[r²SCAN+rVV10] Si(111), with one H on each top Si atom, after replacing 0.9 H per nm² by Cl, 1.15 nm² cell: mean Bader charge of added Cl bonded to 1 Si = -0.78 e, d(Cl-Si), mean for added Cl bonded to 1 Si = 2.089 Å
[r²SCAN+rVV10] HF-dosed β-Si3N4(0001) with 6.0 nm⁻² NH2 and 6.0 nm⁻² NH, at HF coverage 1.3 nm⁻², 1.50 nm² supercell: mean Bader charge of added H bonded to 1 N = 0.37 e, d(H-N), mean for added H bonded to 1 N = 1.015 Å